Crystal	Space group	System	Method	Remark	Result
Ga3In3Se4Te2	No. 8	two-dimensional (2D) nanosheet, 2-layer	PBE+D3(BJ)	-	directionally averaged hole effective mass (harmonic mean) 4.435 m₀
CaF2-type CoSi2	-	(111) surface, 18.4 Å thick film	optB86b-vdW	-	DOS near EF (about ±0.2 eV) 0.482 states/eV per atom
Cu3Sb	-	(100) film, about 9 Å thick, with Ag for the outermost Cu	DFT (LDA)	-	DOS near EF (about ±0.2 eV) 0.272 states/eV per atom
B1 SiC	-	(001) surface, 12.2 Å thick film	DFT (LDA)	-	DOS near EF (about ±0.2 eV) 0.228 states/eV per atom
HgCd4Te5	No. 82	-	PET-MAD-S 1.6 (machine-learned potential)	without LO-TO splitting	top zone-centre optical mode 144 1/cm
NiCoSi4	No. 123	(101) surface, 12.3 Å thick film	BLYP	-	DOS near EF (about ±0.2 eV) 0.261 states/eV per atom
VZrP	No. 62	(100) surface, 6.6 Å thick film	revPBE	-	DOS near EF (about ±0.2 eV) 0.757 states/eV per atom
CuAl2	No. 10	(001) surface, 6.6 Å thick film	DFT (LDA)	-	WF 4.46 eV
VZrN2	No. 166	-	DFT (LDA)	-	calculated energy gap 0.00 eV
Cu4ScY3	No. 229	-	DFT-PBE	-	average volume per atom 20.2 Å^3/atom
Ni3Sn	P63/mmc	(0001) surface, 10.6 Å film	DFT-PBE	doubtful	DOS near EF (about ±0.2 eV) 0.887 states/eV per atom
β-Sn3N4	No. 176	-	DFT-PBE	-	calculated energy separation between the highest filled and lowest empty states 0.153 eV
NbYB4	No. 47	-	DFT-PBEsol	-	cell parameter a 3.151 Å; unit-cell parameter b 3.526 Å; c-axis lattice parameter 5.520 Å
SnGeSi6C8	No. 8	-	LAK	doubtful: it includes the strain energy of another functional's geometry	enthalpy of mixing ΔH_mix from the R3m end members SnSi3C4 and GeSi3C4 2.122 meV per atom
Cd4Se3S	No. 215	-	PBE+D4	-	electron effective mass 0.07 m₀
G-phase Ni16Ti6Ge7	-	Mo_{Ti} center, substitution level 1/6	DFT-PBEsol	-	substitution energy E_sub 1.61 eV